Computed values

At the r²SCAN+U level, orthorhombic CrIn2SbO8 (#65) shows a Neel temperature of 8.5 K, a mean field temperature of 11 K, a Curie Weiss temperature of 4.6 K, a magnon bandwidth of 9.3 meV, a fastest magnon speed of 1.7 km/s and a slowest magnon speed of 1.3 km/s.

According to r2SCAN, tetragonal InTiIrO6 (indium titanium iridium oxide) (#102) has a Neel temperature of 38 K, a mean field temperature of 92 K and a Curie Weiss temperature of -114 K.

At the r2SCAN level, triclinic AgRuO4 (silver ruthenium oxide) (#2) shows a Neel temperature of 199 K, a mean field temperature of 293 K, a Curie Weiss temperature of -220 K, a magnon bandwidth of 147 meV, a fastest magnon speed of 81 km/s and a slowest magnon speed of 21 km/s.

At the r²SCAN+U level, orthorhombic Zn3CoO4 (zinc cobalt oxide) (#31) shows a Neel temperature of 3.7 K, a mean field temperature of 5.1 K, a Curie Weiss temperature of -1.3 K, a magnon bandwidth of 1.2 meV and a fastest magnon speed of 0.50 km/s.